compound  space group  case  functional  remark  average electron effective mass [m_0]
Zr3TiO8  P-43m  +2.4% biaxial strain in the (001) plane, other dimensions held  HSE06  doubtful: two programs disagree under PBEsol  2.55
C$_6$H$_4$F$_4$Br$_2$Bi$_2$  P-1  -  r2SCAN+D3(BJ)-ATM  -  1.54
BiS2  C2/m  -0.8% uniaxial strain along [001]  r2SCAN+D3(BJ)  -  0.43
Xe (xenon)  Fm-3m  at p = 2 GPa  rev-vdW-DF2  -  0.32
Ba2InGaO5  Cm  +0.5% biaxial strain in the (001) plane  mBJ  -  0.44
MoW$_3$S$_7$Te  P3m1  -  rev-vdW-DF2  -  0.46
La$_2$Ti$_2$O$_7$ (lanthanum dititanate)  P2$_1$  -  HSE06  -  1.52
C$_7$H$_5$P  Pc  +1% axial strain in the [010] direction  r2SCAN  doubtful: the cell may not be fully relaxed  2.34
C$_{20}$H$_{13}$Br$_2$N  P-1  -  optB86b-vdW  doubtful  5.56
La$_3$CuZrS$_7$  P6$_3$  (10-10) plane strained biaxially by +2.4%, remaining dimensions unchanged  HSE06  -  0.77
scheelite-type calcium molybdate  I4$_1$/a  +6.75% shear, axes [110] and [001]  WC  -  2.82
C3H12AlN  R3m  +1.2% biaxial strain in the (11-20) plane  rVV10  -  1.67
C$_4$H$_2$N$_4$S$_4$  C2/c  at p = 6 GPa  r2SCAN+D3(BJ)  doubtful: two programs disagree under rVV10  2.24
GeTiO4  C2  on the lattice of GeSiO4  LDA  -  1.70
ordered Hf$_{0.75}$Zr$_{0.25}$S$_2$  R-3m  +1.2% axial strain in the [1-100] direction  optB88-vdW  -  0.50
Ba$_5$BiAsO$_2$  Cm  using the Ba$_5$BiSbO$_2$ cell parameters  HSE06  -  0.20
CdHfN$_2$  I4$_1$/amd  using the ZnHfN$_2$ cell parameters  PBEsol  -  0.51
alpha-tin selenide  -  +4.5% shear, axes [100] and [001]  SG4  -  0.18
CaAt$_2$ (calcium astatide)  P-3m1  (0001) plane strained biaxially by +3%, remaining dimensions unchanged  HSE06+D3  -  0.23
LiSc$_2$NbO$_6$  R3  -  r2SCAN  doubtful  2.53
M-type LuTaO4  C2/c  +0.5% biaxial strain in the (001) plane  PBEsol  -  1.53
C$_5$H$_7$I$_2$N$_5$  Pnma  -  LDA  -  2.89
MgCdSeTe  R3m  -  GLLB-SC  -  0.16
ScAsS$_4$  I-4  -  LDA  -  1.19